Simulation summary

With PET-OMAD-S+D3(BJ) (machine-learned potential), we obtain for SnGeSb4Te8 (Cm) (-1.5% biaxial strain in the (100) plane, other dimensions held) an E(ε) − E(0) of 4.158 meV/atom and a half-trace of the in-plane stress tensor (compression negative) of -1.596 GPa.

With DFT (PBEsol), we obtain for Re3MoO12 (P4/mmm, no. 123) a near-Fermi-level density of states (DOS, window half-width ≈ 0.4 eV) of 0.190 states/eV per atom.

Calculations on CrAl2N3 (Pmmn, no. 59) with revPBE (remark: not the ground state; doubtful: it includes the strain energy of another functional's geometry) yield an E_f of -0.7 eV atom⁻¹.

With SevenNet-0 (machine-learned potential), we obtain for delafossite YCuO2 (R-3m, no. 166) (-0.5% uniaxial strain along [0001]) (remark: without LO-TO splitting) a highest-frequency Γ mode without LO–TO splitting of 695 cm-1.